DFT results

According to one-shot HSE06 on r2SCAN+rVV10 orbitals and geometries, a polar o-phase (Pca21) Hf0.5Zr0.5O2 (101) film with 8 layers of metal ions and vacuum on both sides (polar axis along c, alternating Hf and Zr planes, 3 HF adsorbed per 37 Å² surface cell on each side) (remark: not checked against measurements; includes the effect of the field from its faces' net charge; it may have no barrier to the lower form; only metastable) has a surface excess energy per unit area relative to the parent crystal and gaseous HF at 0 K, averaged over both sides of -0.656 J m-2 and an energy measured from the monoclinic (P21/c) bulk and a reservoir of free HF at 0 K of -122.2 meV per cation.

At the r2SCAN+rVV10 level, a polar o-phase (Pca21) HfO2 (111) film with 2 layers of metal ions and vacuum on both sides (polar axis: c, surface substitution: one O by 2 F, substitutions per face: 4, cell area: 45 Å²) (remark: not checked against measurements; includes the effect of the field from its faces' net charge; it may have no barrier to the lower form; only metastable) shows a surface excess energy per unit area, averaged over the top and bottom surfaces and referenced to the crystal and free HF and H2O at 0 K of -0.724 J m-2, an excess energy over the bulk monoclinic (P21/c) polymorph and free HF and H2O molecules at 0 K of -462.8 meV per cation, a reaction energy relative to the bare film per O replaced by 2 F, consuming HF and releasing H2O (negative if favorable) of -1.631 eV and a ΔE above the lowest-energy configuration found for the same film of 213 meV per cation.

At the one-shot HSE06 on r2SCAN+rVV10 orbitals and geometries level, a polar o-phase (Pca21) ZrO2 (011) film with 6 layers of metal ions and vacuum on both sides (polar along c, both faces bare) (remark: not checked against measurements; includes the effect of the field from its faces' net charge; it may have no barrier to the lower form; only metastable) shows a slab energy in excess of the bulk crystal divided by the total area of both surfaces of 1.647 J m-2 and a relative energy ΔE referenced to monoclinic P21/c bulk of 710.5 meV per cation.

According to one-shot HSE06 on r2SCAN+rVV10 orbitals and geometries, a free-standing (0001) film of 6 cation layers cut from wurtzite (P63mc) AlN (2×2 cell, with 1 × (F⁻ added on the positive face and H⁺ added on the negative face) per 33 Å² cell, faces named by its polarization as cut) (remark: not checked against measurements; the film left that phase as it relaxed, and what it became depends on the search) has a surface excess energy per unit area relative to the parent crystal and gaseous HF at 0 K, averaged over both sides of 1.583 J m-2 and a total energy referenced to the bulk P63mc wurtzite crystal and isolated HF molecules (T = 0 K) of 274.4 meV per cation.